First-principles data

Q: What does rev-vdW-DF2//r2SCAN+rVV10 give for a full inhibitor layer of HCOOH (bound by HCOOH → CHO2* + ½ H2) on clean (110) facet of W (A = 1.48 nm², θ = 7.4 molecules nm⁻²) (remark: r2SCAN+rVV10 missed its lab check on layers' densities and losses; its electronic state is in doubt; the full layer is bonded otherwise than a lone molecule)?
A: The mean ΔE<sub>r</sub> per molecule is -2.01 eV and the adsorption reaction energy of the weakest-bound molecule in the layer (negative = exothermic) is -1.12 eV.

Task: estimate the rev-vdW-DF2//r2SCAN+rVV10 result for a full inhibitor layer of 1-octanethiol (bound by OctSH → C8H17S* + ½ H2) on clean (111) facet of Cu (A = 1.48 nm², θ = 6.1 molecules nm⁻²) (remark: r2SCAN+rVV10 missed its lab check on layers' densities and losses).
Answer: mean ΔE<sub>r</sub> per molecule -1.58 eV and adsorption reaction energy of the weakest-bound molecule in the layer (negative = exothermic) -2.08 eV

Task: estimate the rev-vdW-DF2//r2SCAN+rVV10 result for a full inhibitor layer of hexafluoroacetylacetone (enol) (bound by Hhfac + OH* → C5HO2F6* + H2O) on amorphous Al<sub>2</sub>O<sub>3</sub> surface with an OH density of 7.2 nm⁻² (A = 1.11 nm², θ = 2.7 molecules nm⁻²) (remark: r2SCAN+rVV10 missed its lab check on layers' densities and losses; one patch of a glass that a learned potential made; the slab has a lower form).
Answer: mean ΔE<sub>r</sub> per molecule -0.43 eV and adsorption reaction energy of the weakest-bound molecule in the layer (negative = exothermic) 0.33 eV

Task: estimate the r2SCAN+rVV10 result for a full inhibitor layer of aniline (bound by aniline → C6H6N* + H*, opening a bond of the surface) on methylated amorphous SiO2 (a model of SiOCH), with 2.8 Si-CH3 and 1.4 OH per nm² (1.45 nm² cell, 4.1 molecules per nm²) (remark: this method missed its lab check on layers' densities and losses; one patch of a glass that a learned potential made; sensitive to the site; the slab may have a lower form; this layer may not form).
Answer: mean ΔE<sub>r</sub> per molecule -0.45 eV

Q: What does RPBE//r2SCAN+rVV10 give for a full inhibitor layer of 1,2-ethanedithiol (bound by ethanedithiol → C2H5S2* + ½ H2) on clean (0001) facet of Ru (A = 1.57 nm², θ = 3.2 molecules nm⁻²) (remark: r2SCAN+rVV10 missed its lab check on layers' densities and losses)?
A: The mean ΔE<sub>r</sub> per molecule is -1.51 eV and the adsorption reaction energy of the weakest-bound molecule in the layer (negative = exothermic) is -1.06 eV.